PET-OMat-S (machine-learned potential) gives ZrCrN₂ [P6̄] a lowest zone-center optical phonon frequency (negative if imaginary) of 159.6 cm^-1.
PBEsol predicts that MgCdO2 [P4/nmm] has a lowest zone-center optical phonon frequency (negative if imaginary) of 80.13 cm^-1.
r2SCAN gives UAsTe [P4/nmm] ((001)-plane biaxial strain: +1.5%) (remark: doubtful) a lowest zone-center optical phonon frequency (negative if imaginary) of 50.03 cm^-1.
SevenNet-l3i5 (machine-learned potential) predicts that Y2InC [P63/mmc] has a lowest zone-center optical phonon frequency (negative if imaginary) of 48.00 cm^-1.
PBEsol predicts that CaPbHgO₂Cl₂ [Cm] has a lowest zone-center optical phonon frequency (negative if imaginary) of 64.73 cm^-1, an average high-frequency dielectric constant of 4.665 and a direction-averaged n(0) of 2.160.
LDA predicts that PoSe₂ [R3̄m] has a lowest zone-center optical phonon frequency (negative if imaginary) of 26.39 cm^-1.
SevenNet-0 (machine-learned potential) gives NiPtIr₆ [P4/nmm] a lowest zone-center optical phonon frequency (negative if imaginary) of 39.85 cm^-1.
PET-OMat-S (machine-learned potential) predicts that MnFe₄Al₃ [P4/mmm] has a lowest zone-center optical phonon frequency (negative if imaginary) of 125.5 cm^-1.
rev-vdW-DF2 predicts that Ti₂WGe₂ [P4/mbm] has a lowest zone-center optical phonon frequency (negative if imaginary) of 81.69 cm^-1.
PBEsol predicts that tetragonal calcium titanium trioxide (uniaxially strained by +0.75% along [110]) has a lowest zone-center optical phonon frequency (negative if imaginary) of -111.1 cm^-1.
SevenNet-l3i5 (machine-learned potential) gives RbCuScF₆ [P312] a lowest zone-center optical phonon frequency (negative if imaginary) of -175.2 cm^-1.
r2SCAN predicts that La₃Mg₄Y [P4/mmm] has a lowest zone-center optical phonon frequency (negative if imaginary) of 57.53 cm^-1.
rVV10 gives C₆H₂F₂N₂O [P2₁2₁2₁] a lowest zone-center optical phonon frequency (negative if imaginary) of 19.50 cm^-1.
MACE-MPA-0 (machine-learned potential) predicts that YFO [Imma] has a lowest zone-center optical phonon frequency (negative if imaginary) of -68.22 cm^-1.
PET-OMat-S (machine-learned potential) gives CrHf2Pd [Fm-3m] a lowest zone-center optical phonon frequency (negative if imaginary) of 135.8 cm^-1.
PET-OMat-S (machine-learned potential) gives ZnY2Cu2 [P4/mbm] a lowest zone-center optical phonon frequency (negative if imaginary) of 46.97 cm^-1.
PBEsol gives BaPbPCl [R3m] a lowest zone-center optical phonon frequency (negative if imaginary) of 62.23 cm^-1, an average high-frequency dielectric constant of 7.429 and a direction-averaged n(0) of 2.726.
PET-OMat-S (machine-learned potential) gives MgSn₂HgSe₄ [P2/m] a lowest zone-center optical phonon frequency (negative if imaginary) of 28.37 cm^-1.
MACE-MPA-0 (machine-learned potential) predicts that CsNa₂As [R3̄m] has a lowest zone-center optical phonon frequency (negative if imaginary) of 20.05 cm^-1.
PBEsol predicts that MnCo₃Te₂Se₂ [Cmm2] has a lowest zone-center optical phonon frequency (negative if imaginary) of 67.49 cm^-1.
r2SCAN+D3(BJ) gives C₂₈H₃₀O₂S₂ [P1̄] (external pressure of 1.5 GPa) a lowest zone-center optical phonon frequency (negative if imaginary) of 45.96 cm^-1.
PET-OMat-S (machine-learned potential) gives CeNiPb [P63/mmc] a lowest zone-center optical phonon frequency (negative if imaginary) of -78.38 cm^-1.
MACE-MPA-0 (machine-learned potential) gives BaLi4Sb2 [R-3m] a lowest zone-center optical phonon frequency (negative if imaginary) of 59.75 cm^-1.
PBEsol gives In₂CS [P4̄m2] a lowest zone-center optical phonon frequency (negative if imaginary) of 97.58 cm^-1.
PET-OMat-S (machine-learned potential) gives HfWN [P4/nmm] a lowest zone-center optical phonon frequency (negative if imaginary) of 102.2 cm^-1.
BEEF-vdW predicts that TaRuCo₂ [P4/mmm] has a lowest zone-center optical phonon frequency (negative if imaginary) of 136.3 cm^-1.
PBEsol predicts that Pt₄In₃Ga [I4/mmm] has a lowest zone-center optical phonon frequency (negative if imaginary) of 28.21 cm^-1.
MACE-MPA-0+D3(BJ) (machine-learned potential) gives bromoform (CHBr₃) [P6₃] a lowest zone-center optical phonon frequency (negative if imaginary) of 15.67 cm^-1.
PBEsol gives SrLaPSe [R3m] a lowest zone-center optical phonon frequency (negative if imaginary) of 97.35 cm^-1.
HSE06 gives GdCoGe₃ [I4mm] a lowest zone-center optical phonon frequency (negative if imaginary) of 95.21 cm^-1.
MACE-MPA-0 (machine-learned potential) gives CoTl₂ [Fddd] a lowest zone-center optical phonon frequency (negative if imaginary) of -49.66 cm^-1.
PBEsol gives HfZrGe2O8 [P-42m] a lowest zone-center optical phonon frequency (negative if imaginary) of -270.8 cm^-1, a photon energy at which the absorption coefficient reaches 10 μm⁻¹ of 3.603 eV, a reflectance at 589 nm of 19.06 %, a k at 589 nm of 0.227, a refractive index at 193 nm of 2.762 and a k at 193 nm of 0.849.